The (1 0 1) facet of tetragonal Au2Sn [I4/mmm, #139] (13.6 Å film) was studied in HSE06, where its work function Φ equals 4.4 eV.

The (11-20) facet of hexagonal Zr2TiNbN4 [P-6m2, #187] (4.6 Å film) was studied in HSE06, where its work function Φ equals 3.7 eV.

Within HISS, the (101) surface of Ta5W4Zn [P4/mmm] (9.5 Å film) is found to have a work function Φ of 3.9 eV.

Within HISS, the (10-10) surface of LuPtSn [P-62m] (12.8 Å film) is found to have a work function Φ of 3.5 eV.

Within HSE06, the (0 0 1) facet of monoclinic PtCu3Zn [C2/m, #12] (16.5 Å film) is found to have a work function Φ of 4.2 eV.

The (110) surface of Heusler ZrNi2Ga [Fm-3m] (6.4 Å film) was studied in BEEF-vdW, where its work function Φ equals 4.1 eV.

The (0 1 0) facet of orthorhombic PdAg5 [Cmmm, #65] (12.0 Å film) was studied in PBEsol, where its work function Φ equals 4.5 eV.

Within r2SCAN, the (0 0 1) facet of tetragonal Li2AuSn2 [I41/amd, #141] (9.8 Å film) is found to have a work function Φ of 4.0 eV.

A (100) film of Cr4Ru (about 10 Å thick ({210} on the underlying cubic axes)) was studied in r2SCAN, where its work function Φ equals 4.3 eV.

The (100) surface of Sc5GeTe5 [C2/m] (12.1 Å film) was studied in HISS, where its work function Φ equals 3.8 eV.

Within BEEF-vdW, the (1 1 1) facet of cubic YbSn3 [Pm-3m, #221] (5.3 Å film) is found to have a work function Φ of 3.7 eV.

Within r2SCAN, the (001) surface of Ru2GeSi [P21] (14.3 Å film) is found to have a work function Φ of 4.6 eV.

Within HSE06, the (110) surface of HfZr4Zn5 [P4/mmm] (4.6 Å film) is found to have a work function Φ of 4.0 eV.

Within PBEsol, a (001)-oriented slab of ScPdIn2 (about 11 Å thick (on the ordered crystal's own axes), with Mg for the outermost In) is found to have a work function Φ of 3.4 eV.

The (010) surface of CoPt2Ni3 [Cm] (6.6 Å film) was studied in HSE06, where its work function Φ equals 4.4 eV.

Within PBEsol, the (0001) facet of hexagonal Co2Sn3 [P63/mmc, #194] (6.3 Å film) is found to have a work function Φ of 4.1 eV.